{"formula": "Mn2CoGe", "sg": "F-43m", "case": "+4.5% shear strain between [110] and [001]", "xc": "HSE06", "remark": "doubtful: the run may have ended in a false, metastable or unconverged electronic or spin state; without LO-TO splitting", "maximum zone-center phonon frequency (no LO-TO splitting) [1/cm]": 282}
{"formula": "Au2Hf", "sg": "P6/mmm", "xc": "PET-OMat-S (machine-learned potential)", "remark": "without LO-TO splitting", "maximum zone-center phonon frequency (no LO-TO splitting) [1/cm]": 155}
{"formula": "CdIn2SiN4", "sg": "I-42m", "case": "at 15 GPa", "xc": "LDA", "remark": "without LO-TO splitting", "maximum zone-center phonon frequency (no LO-TO splitting) [1/cm]": 880}
{"formula": "C5H3ClN2O2", "sg": "P1", "case": "at p = 6 GPa", "xc": "HSE06+D3(BJ)", "remark": "without LO-TO splitting", "maximum zone-center phonon frequency (no LO-TO splitting) [1/cm]": 3297}
{"formula": "SnTaBa2O6", "sg": "P4/mmm", "case": "-0.75% strain applied along the [110] axis", "xc": "HSE06", "remark": "without LO-TO splitting", "maximum zone-center phonon frequency (no LO-TO splitting) [1/cm]": 638}
{"formula": "Au8Ni", "sg": "I4/mmm", "xc": "PBEsol", "remark": "without LO-TO splitting", "maximum zone-center phonon frequency (no LO-TO splitting) [1/cm]": 153}
{"formula": "B2Al5As4Sb3", "sg": "R3m", "xc": "MACE-MPA-0 (machine-learned potential)", "remark": "without LO-TO splitting", "maximum zone-center phonon frequency (no LO-TO splitting) [1/cm]": 443}
{"formula": "Mg3Cd4S5Se2", "sg": "R3m", "xc": "PBEsol", "remark": "without LO-TO splitting", "maximum zone-center phonon frequency (no LO-TO splitting) [1/cm]": 375}
{"formula": "VPd2Au", "sg": "P4/mmm", "xc": "HISS+SOC", "remark": "without LO-TO splitting", "maximum zone-center phonon frequency (no LO-TO splitting) [1/cm]": 282}
{"formula": "Ga2AgNi2", "sg": "P-3m1", "case": "cell parameters taken from Pt2AgGa2", "xc": "r2SCAN", "remark": "without LO-TO splitting", "maximum zone-center phonon frequency (no LO-TO splitting) [1/cm]": 165}
{"formula": "GaTi2Sb3", "sg": "P-4m2", "case": "cell parameters taken from Zr2GaSb3", "xc": "r2SCAN", "remark": "without LO-TO splitting", "maximum zone-center phonon frequency (no LO-TO splitting) [1/cm]": 192}
{"formula": "Zr2AgCu", "sg": "P4mm", "xc": "PBEsol", "remark": "without LO-TO splitting", "maximum zone-center phonon frequency (no LO-TO splitting) [1/cm]": 219}
{"formula": "Cd4HgS5", "sg": "I-4m2", "xc": "PBEsol", "remark": "without LO-TO splitting", "maximum zone-center phonon frequency (no LO-TO splitting) [1/cm]": 286}
{"formula": "AuNbZr2", "sg": "P4/mmm", "xc": "PBEsol", "remark": "without LO-TO splitting", "maximum zone-center phonon frequency (no LO-TO splitting) [1/cm]": 203}
{"formula": "HgBe3S2Se2", "sg": "Pmm2", "xc": "r2SCAN", "remark": "without LO-TO splitting", "maximum zone-center phonon frequency (no LO-TO splitting) [1/cm]": 597}
{"formula": "TaSb2N3", "sg": "P4/mmm", "xc": "r2SCAN", "remark": "without LO-TO splitting", "maximum zone-center phonon frequency (no LO-TO splitting) [1/cm]": 410}
{"formula": "Al4CuNi2Co", "sg": "Pmmm", "xc": "HSE06", "remark": "without LO-TO splitting", "maximum zone-center phonon frequency (no LO-TO splitting) [1/cm]": 373}
{"formula": "B2 AlRh", "case": "under biaxial strain of -3% in the (110) plane", "xc": "PBEsol", "remark": "without LO-TO splitting", "maximum zone-center phonon frequency (no LO-TO splitting) [1/cm]": 354}
{"formula": "AuCu4Sn", "sg": "F-43m", "xc": "PET-OMat-S (machine-learned potential)", "remark": "without LO-TO splitting", "maximum zone-center phonon frequency (no LO-TO splitting) [1/cm]": 300}
{"formula": "SrCaZnS3", "sg": "C2/c", "xc": "PBEsol", "remark": "without LO-TO splitting", "maximum zone-center phonon frequency (no LO-TO splitting) [1/cm]": 300}
{"formula": "ZnCdMgS3", "sg": "R3m", "case": "+2% strain applied along the [11-20] axis", "xc": "r2SCAN", "remark": "without LO-TO splitting", "maximum zone-center phonon frequency (no LO-TO splitting) [1/cm]": 362}
{"formula": "ordered Ga0.2Al0.8P", "sg": "I-4", "case": "under biaxial strain of -0.8% in the (001) plane", "xc": "PBEsol", "remark": "without LO-TO splitting", "maximum zone-center phonon frequency (no LO-TO splitting) [1/cm]": 440}
{"formula": "Al2InNP2", "sg": "Imm2", "case": "at p = 4 GPa", "xc": "PBEsol", "remark": "without LO-TO splitting", "maximum zone-center phonon frequency (no LO-TO splitting) [1/cm]": 739}
{"formula": "Hg4MgSe2Te3", "sg": "I-4m2", "xc": "SevenNet-0 (machine-learned potential)", "remark": "without LO-TO splitting", "maximum zone-center phonon frequency (no LO-TO splitting) [1/cm]": 237}